[HSE] In substituting for Si at the NiSi(001)/Si(001) interface, impurity sheet density 1.12×10¹⁴ cm⁻² (remark: the contact is strongly strained; an idealized interface; the same calculation in r2SCAN failed its lab check): segregation energy (from the interior of Si) = -1.75 eV, segregation energy (from the interior of NiSi) = -1.06 eV, partition energy (inside NiSi less inside Si) = -0.69 eV
[r²SCAN] interfacial As-site Se in the In0.5Al0.5As/In0.5Ga0.5As(001) heterostructure, impurity sheet density 1.44×10¹⁴ cm⁻²: segregation energy (from the interior of In0.5Ga0.5As) = 0.07 eV, segregation energy (from the interior of In0.5Al0.5As) = -0.14 eV, partition energy (inside In0.5Al0.5As less inside In0.5Ga0.5As) = 0.20 eV
[HSE] Cl as an interstitial at the interface of SiO2 on Si(001), abrupt model, 1.69×10¹⁴ per cm² (remark: another sort of site lies lower; a nearly equal site gives another shift; this method puts another site lower; an idealized interface; this method failed its lab check): segregation energy (from the interior of Si) = -1.32 eV
[r²SCAN] Ti substituting for Ni at the NiGe(101)/Ge(111) interface, impurity sheet density 0.9×10¹⁴ cm⁻² (remark: an idealized interface; this method failed its lab check): segregation energy (from the interior of NiGe) = -0.83 eV
[r²SCAN] substitutional Sn impurity (Al or Ga site) at the Al0.5Ga0.5As/GaAs(001) interface, impurity sheet density 1.56×10¹⁴ cm⁻²: segregation energy (from the interior of GaAs) = -0.06 eV, segregation energy (from the interior of Al0.5Ga0.5As) = 0.03 eV, partition energy (inside Al0.5Ga0.5As less inside GaAs) = -0.09 eV
[r²SCAN] H as an interstitial at the interface of In0.25Ga0.75As on GaAs(001), 1.56×10¹⁴ per cm²: segregation energy (from the interior of GaAs) = -0.12 eV, segregation energy (from the interior of In0.25Ga0.75As) = 0.06 eV, partition energy (inside In0.25Ga0.75As less inside GaAs) = -0.17 eV, shift of the band offsets (In0.25Ga0.75As less GaAs) = -0.02 eV
[r²SCAN] Sb in place of P at the interface of Au(001) on InP(001), 1.43×10¹⁴ per cm² (remark: an idealized interface; this method failed its lab check on Si and Ge): segregation energy (from the interior of InP) = -0.18 eV, shift of the electron barrier (doped less clean) = -0.02 eV
[r²SCAN] Zr substituting for Mo at the MoSi2(001)/Si(110) interface, impurity sheet density 0.8×10¹⁴ cm⁻² (remark: the contact is strongly strained; an idealized interface; this method failed its lab check): segregation energy (from the interior of MoSi2) = -1.57 eV
[r²SCAN] In substituting for Ge or Si at the PtSi(110)/Si0.5Ge0.5(111) interface, impurity sheet density 1.25×10¹⁴ cm⁻² (remark: an idealized interface; this method failed its lab check): segregation energy (from the interior of Si0.5Ge0.5) = -1.13 eV, segregation energy (from the interior of PtSi) = -0.32 eV, partition energy (inside PtSi less inside Si0.5Ge0.5) = -0.81 eV
[HSE] F_i at the AlAs/GaAs(001) heterointerface, impurity sheet density 1.56×10¹⁴ cm⁻²: segregation energy (from the interior of GaAs) = -0.82 eV, segregation energy (from the interior of AlAs) = -0.11 eV, partition energy (inside AlAs less inside GaAs) = -0.71 eV
[r²SCAN] Zn in place of Ge at the interface of GaAs on Ge(001), 1.55×10¹⁴ per cm²: segregation energy (from the interior of Ge) = -0.57 eV
[r²SCAN] oxygen on an interstitial interface site of a TiSi(111) film on Si(001), impurity sheet density 0.56×10¹⁴ cm⁻² (remark: another sort of site lies lower; an idealized interface; this method failed its lab check): segregation energy (from the interior of Si) = -0.78 eV, segregation energy (from the interior of TiSi) = -1.96 eV, shift of the electron barrier (doped less clean) = 0.01 eV